DFT results

α-Al2O3 [#167], interstitial copper atom (Cu_i), minimum-energy configuration at every charge state; hybrid DFT (HSE06) (remark: the supercell may bias an open shell's anisotropy; not checked against measurements); lowest principal value of the elastic dipole (positive if it expands the crystal) (charge +2, Fermi level at the valence band top): 6.4 eV; middle principal value of the elastic dipole (positive if it expands the crystal) (charge +2, Fermi level at the valence band top): 10.2 eV; highest principal value of the elastic dipole (positive if it expands the crystal) (charge +2, Fermi level at the valence band top): 38.9 eV
beta-Ga2O3 [#12], interstitial gold atom (Au_i), in the most stable geometry along its diffusion pathway; DFT (r2SCAN) (remark: not checked against measurements); lowest principal value of the elastic dipole (positive if it expands the crystal) (charge +1, Fermi level at the valence band top): 15.8 eV; middle principal value of the elastic dipole (positive if it expands the crystal) (charge +1, Fermi level at the valence band top): 22.4 eV; highest principal value of the elastic dipole (positive if it expands the crystal) (charge +1, Fermi level at the valence band top): 25.5 eV
wurtzite GaN [P63mc], Sb on Ga's site, in its lowest form at each charge; HSEsol (remark: not checked against measurements); lowest principal value of the elastic dipole (positive if it expands the crystal) (charge +2, Fermi level at the valence band top): 5.0 eV; middle principal value of the elastic dipole (positive if it expands the crystal) (charge +2, Fermi level at the valence band top): 11.8 eV; highest principal value of the elastic dipole (positive if it expands the crystal) (charge +2, Fermi level at the valence band top): 11.8 eV
4H-SiC, pair made of substitutional arsenic on the silicon site and an interstitial fluorine atom (As_Si–F_i), minimum-energy configuration at every charge state; DD-r²SCAN (remark: the pair may not be bound; not checked against measurements); lowest principal value of the elastic dipole (positive if it expands the crystal) (charge +2, Fermi level at the valence band top): 11.5 eV; middle principal value of the elastic dipole (positive if it expands the crystal) (charge +2, Fermi level at the valence band top): 11.9 eV; highest principal value of the elastic dipole (positive if it expands the crystal) (charge +2, Fermi level at the valence band top): 28.8 eV
wurtzite AlN, substitutional carbon on the nitrogen site (C_N), minimum-energy configuration at every charge state; DFT (r2SCAN) (remark: not checked against measurements); lowest principal value of the elastic dipole (positive if it expands the crystal) (charge 0): 0.7 eV; middle principal value of the elastic dipole (positive if it expands the crystal) (charge 0): 7.5 eV; highest principal value of the elastic dipole (positive if it expands the crystal) (charge 0): 7.5 eV
ferroelectric orthorhombic HfO2, substitutional nitrogen on the oxygen site (N_O), minimum-energy configuration at every charge state; DFT (r2SCAN) (remark: the supercell may bias an open shell's anisotropy; not checked against measurements); lowest principal value of the elastic dipole (positive if it expands the crystal) (charge 0): -0.4 eV; middle principal value of the elastic dipole (positive if it expands the crystal) (charge 0): 3.6 eV; highest principal value of the elastic dipole (positive if it expands the crystal) (charge 0): 4.4 eV
diamond cubic Si [Fd-3m], In on Si's site next to interstitial C, in its lowest form at each charge; DFT (r2SCAN); lowest principal value of the elastic dipole (positive if it expands the crystal) (charge 0): -0.1 eV; middle principal value of the elastic dipole (positive if it expands the crystal) (charge 0): 13.1 eV; highest principal value of the elastic dipole (positive if it expands the crystal) (charge 0): 21.8 eV
α-quartz SiO2 [#154], interstitial germanium atom (Ge_i), in the most stable geometry along its diffusion pathway; DFT (r2SCAN) (remark: not checked against measurements); lowest principal value of the elastic dipole (positive if it expands the crystal) (charge +2, Fermi level at the valence band top): 0.2 eV; middle principal value of the elastic dipole (positive if it expands the crystal) (charge +2, Fermi level at the valence band top): 2.6 eV; highest principal value of the elastic dipole (positive if it expands the crystal) (charge +2, Fermi level at the valence band top): 7.5 eV
β-Si3N4, pair made of substitutional aluminum on the silicon site and a nitrogen vacancy defect (Al_Si–v_N), minimum-energy configuration at every charge state; DD-r²SCAN (remark: not checked against measurements); lowest principal value of the elastic dipole (positive if it expands the crystal) (charge +2, Fermi level at the valence band top): 7.9 eV; middle principal value of the elastic dipole (positive if it expands the crystal) (charge +2, Fermi level at the valence band top): 16.5 eV; highest principal value of the elastic dipole (positive if it expands the crystal) (charge +2, Fermi level at the valence band top): 22.0 eV
bixbyite In2O3, substitutional germanium on the indium site (Ge_In), minimum-energy configuration at every charge state; DFT (r2SCAN) (remark: not checked against measurements); lowest principal value of the elastic dipole (positive if it expands the crystal) (charge +1, Fermi level at the valence band top): -12.1 eV; middle principal value of the elastic dipole (positive if it expands the crystal) (charge +1, Fermi level at the valence band top): -12.1 eV; highest principal value of the elastic dipole (positive if it expands the crystal) (charge +1, Fermi level at the valence band top): -8.2 eV
InGaZnO4 [P2/m], interstitial Ga, with its cations ordered, in its lowest form at each charge; DFT (r2SCAN) (remark: the same atoms are lower as another defect; not checked against measurements); lowest principal value of the elastic dipole (positive if it expands the crystal) (charge +3, Fermi level at the valence band top): 9.4 eV; middle principal value of the elastic dipole (positive if it expands the crystal) (charge +3, Fermi level at the valence band top): 16.4 eV; highest principal value of the elastic dipole (positive if it expands the crystal) (charge +3, Fermi level at the valence band top): 40.8 eV
ordered Hf0.5Zr0.5O2 [#7], pair made of substitutional nitrogen on the oxygen site and an oxygen vacancy defect (N_O–v_O), ordered alloy, ground-state structure in each charge state; DD-r²SCAN (remark: not checked against measurements); lowest principal value of the elastic dipole (positive if it expands the crystal) (charge +1, Fermi level at the valence band top): -4.7 eV; middle principal value of the elastic dipole (positive if it expands the crystal) (charge +1, Fermi level at the valence band top): 3.8 eV; highest principal value of the elastic dipole (positive if it expands the crystal) (charge +1, Fermi level at the valence band top): 7.5 eV
rock-salt MgO, pair made of substitutional fluorine on the oxygen site and an oxygen vacancy defect (F_O–v_O), in the most stable geometry along its diffusion pathway; DFT (r2SCAN) (remark: a rival form or path lies close; a doubtful electronic state; not checked against measurements); lowest principal value of the elastic dipole (positive if it expands the crystal) (charge +1, Fermi level at the valence band top): 4.2 eV; middle principal value of the elastic dipole (positive if it expands the crystal) (charge +1, Fermi level at the valence band top): 4.5 eV; highest principal value of the elastic dipole (positive if it expands the crystal) (charge +1, Fermi level at the valence band top): 4.9 eV
monoclinic ZrO2 [P21/c], interstitial Ru, in the lowest form on its migration path; DFT-PBEsol (remark: a rival form or path lies close; the supercell may bias an open shell's anisotropy; not checked against measurements); lowest principal value of the elastic dipole (positive if it expands the crystal) (charge +4, Fermi level at the valence band top): -4.7 eV; middle principal value of the elastic dipole (positive if it expands the crystal) (charge +4, Fermi level at the valence band top): 11.7 eV; highest principal value of the elastic dipole (positive if it expands the crystal) (charge +4, Fermi level at the valence band top): 26.0 eV
bixbyite Y2O3, oxygen divacancy (v_O–v_O), minimum-energy configuration at every charge state; hybrid DFT (HSE06) (remark: the supercell may bias an open shell's anisotropy; not checked against measurements); lowest principal value of the elastic dipole (positive if it expands the crystal) (charge -1, Fermi level at the valence band top): 2.5 eV; middle principal value of the elastic dipole (positive if it expands the crystal) (charge -1, Fermi level at the valence band top): 4.6 eV; highest principal value of the elastic dipole (positive if it expands the crystal) (charge -1, Fermi level at the valence band top): 4.9 eV